Calculated properties

Task: estimate the RPBE-D3//r2SCAN+rVV10 result for MeOH adsorbed on graphite(0001) (molecular adsorption, coverage 0.77 nm⁻²).
Answer: ΔE_ads (negative means binding) -0.24 eV

Task: estimate the HSE06 ΔSCF on r2SCAN geometries result for a Ga atom (with a share of the trapped electrons; neighbours O at 1.87, 1.92 and 1.94 Å; nearest metal Ga at 2.46 Å; 4.96 Å from the defect) at interstitial H (charge -1; as a hydroxyl; nearest metals Zn at 2.4 Å, Zn at 2.5 Å, Ga at 2.6 Å, Ga at 2.8 Å and Zn at 3.0 Å) in a-GaZnO (Ga:Zn = 1:1) (remark: not checked against measurements; a learned potential made the glass; metals trap two of the electrons; includes a lasting rearrangement of the glass; without the cell's charged background, about 0.2 eV higher per unit of positive charge).
Answer: XPS chemical shift ΔEb of the Ga 2p level relative to its mean in the defect-free film -0.55 eV

Q: What does r2SCAN+rVV10//rev-vdW-DF2 give for MoO2(acac)2 adsorbed on Mo(110) precovered with 1.7 acac per nm² (1.75 nm² cell, acac: acetylacetonate) (remark: the same calculation in rev-vdW-DF2 missed its lab check on clean surfaces; an adsorbed state may be short-lived; the search may have missed a lower arrangement of the layer)?
A: The coverage-induced change in adsorption energy from the clean surface (positive if weaker) is 0.50 eV.

Task: estimate the RPBE//r2SCAN+rVV10 result for the reaction O-H* + Hf(NMe2)4 → O-Hf(NMe2)3* + HNMe2 (first ligand exchange) on wurtzite ZnO(101̄0), hydroxylated with 3.0 nm⁻² terminal OH, 3.0 nm⁻² bridging OH and 3.0 nm⁻² H₂O (1.34 nm² surface cell) (remark: r2SCAN+rVV10 missed its lab check on barriers; a barrierless path may exist; includes a rearrangement after desorption).
Answer: overall barrier height, largest energy difference between any state and a later, higher one, counting desorption 0.96 eV

Task: estimate the r2SCAN+rVV10 result for a free-standing Hf₀.₅Zr₀.₅O₂ slab (parent phase: tetragonal P42/nmc, orientation: (101), cation layers: 6) (indexed on a 3.6 × 3.6 × 5.2 Å cell, Hf and Zr in alternate planes, with 2 H2O taken up on each face, doped with 2 N for O and 1 O vacancy per 45 Å² cell, dopants in the outermost cation layer at the face with the higher vacuum level before doping) (remark: not checked against measurements; sensitive to the arrangement of H; the k-mesh can miss a band edge).
Answer: ionisation energy at the face with the higher vacuum level before doping 5.47 eV, surface ionization energy, face with the lower undoped-film vacuum level 5.81 eV, electron affinity at the face with the higher vacuum level before doping 1.76 eV, EA of the face with the lower vacuum level before doping 2.10 eV and computed bandgap energy (counting any surface states) 3.71 eV

Q: What does LAK on r2SCAN geometries give for a Ga atom (bonded to 5 O; 2.51 Å from the defect) at interstitial H (charge +1; as a hydroxyl; nearest metals Ga at 2.3 Å, Ga at 2.4 Å, Ga at 2.4 Å, Ga at 2.5 Å and Ga at 2.9 Å) in a-Ga₂O₃ (remark: such values missed their lab check; a learned potential made the glass)?
A: The ⁷¹Ga QCC (C_Q) is -12.6 MHz.

Task: estimate the DFT-r2SCAN result for W in solid solution in NiSi₂ (nickel disilicide) (Fm3̄m, cubic) (element-rich limits at μi = μi(pure element) or where a vacancy formation energy reaches zero, other compounds neglected) (remark: not checked against measurements).
Answer: equilibrium Ea for interstitial diffusion from the ground-state site, Ni-rich 5.53 eV and equilibrium Ea for interstitial diffusion from the ground-state site, Si-rich 5.62 eV

Task: estimate the TASK result for N on O's site near the interface of amorphous HfO2 on amorphous In3GaZn2O8 (0.5 Å into the amorphous In3GaZn2O8 from interface 1) (remark: one site in one model; a metastable level in HSE06; the glass itself may hold the carrier; includes a wider rearrangement of the stack; its depth differs with its charge; the same calculation in HSE06 missed its lab check).
Answer: thermodynamic charge-state transition energy (+5/+4) measured from the valence band top of amorphous In₃GaZn₂O₈ 1.14 eV and thermodynamic charge-state transition energy (+4/+3) measured from the valence band top of amorphous In₃GaZn₂O₈ 0.14 eV

Q: What does rev-vdW-DF2 give for the reaction Cu(hfac)2(g) + chd(g) → Cu(s) + 2 Hhfac(g) + C6H6(g) (Hhfac: hexafluoroacetylacetone (enol), chd: 1,3-cyclohexadiene, hfac: hexafluoroacetylacetonate) (remark: this method missed its lab check, putting depositions too far uphill)?
A: The E_elec(products) − E_elec(reactants) is -1.24 eV, the reaction free energy at 200 °C with each gas at 1 bar is -2.11 eV, the reaction free energy at 300 °C with each gas at 1 bar is -2.28 eV and the reaction free energy at 400 °C with each gas at 1 bar is -2.44 eV.

Q: What does DFT-HSE06 give for a Fe_Hf center in hafnon (hafnium silicate) (charge +1, spin 7/2, about C1 symmetry, nucleus: O with 1 Si at 1.61 Å and 1 Hf at 2.20 Å, 2.43 Å from the atom with the most spin)?
A: The ¹⁷O Fermi contact term is -12.0 MHz, the electron–nuclear dipolar coupling constant T for ¹⁷O (A∥ = A_iso + 2T) is -7.40 MHz, the ¹⁷O CQ is 4.91 MHz, the quadrupolar asymmetry parameter ηQ is 0.70, the integrated spin magnetization in the atom's Voronoi volume is 0.373 electrons and the s-projected spin magnetization within the atom's PAW sphere is 0.013 electrons.

Q: What does DFT-r2SCAN give for an O atom (neighbours Zn at 2.02 Å (which has 4 O), Ga at 2.07 Å (5 O), Zn at 2.10 Å (4 O), In at 2.21 Å (5 O); 3.83 Å from the defect) at an O vacancy (charge +2; the missing O was bonded to 4 Zn; nearest metals Zn at 2.0 Å, Zn at 2.1 Å, Zn at 2.1 Å, Zn at 2.3 Å and Ga at 3.3 Å) in amorphous In-Ga-Zn oxide (In:Ga:Zn = 5:1:6) (remark: such values missed their lab check; a learned potential made the glass)?
A: The ¹⁷O quadrupolar coupling constant C_Q is -3.02 MHz and the ηQ is 0.64.

Q: What does DFT-r2SCAN give for a Cᵢ center in Ta₂N (ditantalum nitride) (P3̄1m, trigonal) (another low-lying site, C displaces N and occupies its site, adjacent to 6 Ta (host N off the lattice sites), 0.04 Å from the nearest ideal N site)?
A: The closest C-Ta contact is 2.15 Å.

Task: estimate the HSE06 on r2SCAN geometries result for an O atom (bonded to 2 In and 2 Zn; to 2 In and 3 Zn without the defect; 2.66 Å from the defect) at an O vacancy holding one H (charge +1; as H on metal; the missing O was bonded to 1 In and 3 Zn; nearest metals Zn at 1.7 Å, Zn at 2.0 Å, Zn at 2.3 Å, In at 2.8 Å and In at 3.1 Å) in amorphous In-Zn oxide (In:Zn = 1:2) (remark: such values missed their lab check; a learned potential made the glass; includes a lasting rearrangement of the glass).
Answer: ¹⁷O quadrupolar coupling constant C_Q 3.09 MHz

Task: estimate the DFT-HSE06 result for a Te_Se center in rhombohedral bismuth selenide (6c site, 3-fold coordinated by bismuth, average site–Bi distance 2.85 Å) (remark: this method missed its lab check).
Answer: only thermodynamically stable charge state 0.00 e

Q: What does PBEsol on HSE06 geometries give for the W_Hf-Sc_Hf associate in monoclinic hafnium oxide (charge 0, spin 1/2, about C1 symmetry, nucleus: O with 1 W at 1.98 Å, 1 Hf at 2.06 Å and 1 Sc at 2.09 Å, 1.98 Å from the atom with the most spin)?
A: The ¹⁷O Fermi contact term is 1.20 MHz, the electron–nuclear dipolar coupling constant T for ¹⁷O (A∥ = A_iso + 2T) is -4.18 MHz, the ¹⁷O CQ is -2.39 MHz and the integrated spin magnetization in the atom's Voronoi volume is 0.033 electrons.

Q: What does DFT-HSE06 give for an interstitial O2 molecule in amorphous In-Ga-Zn oxide (In:Ga:Zn = 1:1:2) (at a site beside a void where it rests at charge 0 as a triplet O2 molecule, with O bonded to no metal, and O bonded to no metal, Fermi level at the conduction band minimum, against O2 gas) (remark: a learned potential made the glass; not checked against measurements, and a related check on crystals missed; without dispersion; one site in one model)?
A: The formation energy at charge 0 is 1.17 eV.

Q: What does harmonic transition-state theory on RPBE//rev-vdW-DF2 give for the reaction Al(N(CH3)2)(Me-amd)* → Al(Me-amd)* + N(CH3)2* on Al/Cu-terminated η2-CuAl(001) (axes b < c < a) (Me-amd: N,N'-dimethylacetamidinate) (remark: the barrier may be too low, as DFT didn't follow the whole path)?
A: The log10 of the forward rate constant in s⁻¹ at 200 °C is -2.6, the log10 of the forward rate constant in s⁻¹ at 300 °C is 0.3, the log10 of the forward rate constant in s⁻¹ at 400 °C is 2.3 and the base-10 logarithm of the per-site reverse rate constant in s⁻¹ at 300 °C and unit coverages is 7.0.

Q: What does DFT-r2SCAN give for a Ga vacancy near the interface of Si3N4 on the polar faces of Al0.25Ga0.75N (5.8 Å into the Al0.25Ga0.75N from interface 1, the metal face, (0001), of Al0.25Ga0.75N against Si3N4, at a site bonded to 4 N, Fermi level at the VBM of Al0.25Ga0.75N, against α-Ga) (remark: one site in one model; not checked against measurements)?
A: The formation energy of the defect with charge q = 0 is 7.38 eV, the formation energy of the defect with charge q = -1 is 8.43 eV, the formation energy of the defect with charge q = -2 is 9.97 eV and the formation energy of the defect with charge q = -3 is 11.90 eV.

Q: What does PBEsol on rescaled r2SCAN geometries give for one He atom captured by the Mo monovacancy in Mo₃Al (Pm3̄n, cubic) (remark: not checked against measurements)?
A: The log10 of the vacancy-to-host-atom ratio at which half of the helium is trapped at 100 °C is -46.9, the log10 of the vacancy-to-host-atom ratio at which half of the helium is trapped at 400 °C is -26.1 and the log10 of the vacancy-to-host-atom ratio at which half of the helium is trapped at 800 °C is -16.4.

Q: What does DFT-PBEsol give for interstitial Cl in BN (F-43m) (charge +1) (remark: from a small supercell, whose images affect the defect strongly; rough, as its distortion may be an artifact of one k-point)?
A: The dNN(Cl–B) is 1.59 Å, the dNN(Cl–N) is 1.65 Å and the d(Cl–N) for the 2nd closest N atom is 1.71 Å.

Q: What does r2SCAN+rVV10 give for the β-Si₃N₄(101̄0) surface with NH₂ and NH densities of 4.5 and 4.5 per nm², after 4.5 HCl per nm² were adsorbed (1.32 nm² surface cell)?
A: The mean Bader charge (added Cl held by hydrogen bonds alone) is -0.80 e.

Q: What does HISS give for the V_N-Zn_Ga associate in wurtzite gallium nitride (P6₃mc, hexagonal) (M_tot = 1 μ_B at q = +1, M_tot = 0 μ_B at q = 0) (remark: one charge is never the lowest (negative U); such values missed their lab check)?
A: The E_rel (q = +1, from the q = 0 geometry) is 0.98 eV, the Huang–Rhys factor for lattice relaxation after the charge-state change 0 → +1, evaluated in charge state +1 is 39, the effective mode energy in charge state +1, one-dimensional +1/0 configuration coordinate is 22 meV, the E_rel (q = 0, from the q = +1 geometry) is 1.04 eV, the Huang–Rhys factor for lattice relaxation after the charge-state change +1 → 0, evaluated in charge state 0 is 38 and the effective mode energy in charge state 0, one-dimensional +1/0 configuration coordinate is 25 meV.

Q: What does LAK on r2SCAN geometries give for a Ga atom (neighbours O at 1.83, 1.83, 1.87 and 1.89 Å; nearest metal Ga at 2.93 Å; 4.3 Å from the defect) at an O vacancy with one H 2.9 Å away (charge 0; as H on metal; the missing O was bonded to 1 Ga and 3 Zn; the metals nearest to the vacant site are Zn at 1.7 Å, Zn at 1.9 Å, Ga at 3.4 Å, Zn at 3.4 Å and Ga at 3.6 Å) in a-GaZnO (Ga:Zn = 1:2) (remark: not checked against measurements; a learned potential made the glass; the isotropic part lacks core polarization; this form is never the stable one in HSE06)?
A: The ⁶⁹Ga isotropic hyperfine coupling constant is 20.7 MHz, the smallest-magnitude principal value of the ⁶⁹Ga hyperfine tensor is 20.0 MHz, the principal ⁶⁹Ga HFCC (middle in magnitude) is 20.3 MHz and the largest-magnitude principal component of the gallium-69 hyperfine interaction is 21.7 MHz.

Task: estimate the binary-encounter-Bethe (BEB) theory on G0W0 levels//ωB97X-D3(BJ) result for gaseous MoF3 (name: molybdenum trifluoride) (remark: not checked against measurements).
Answer: total EI cross section (10 eV) 0.00708 Å², total EI cross section (12 eV) 0.262 Å², total EI cross section (15 eV) 0.642 Å², total EI cross section (20 eV) 2.10 Å², total EI cross section (30 eV) 4.54 Å² and total EI cross section (50 eV) 6.93 Å²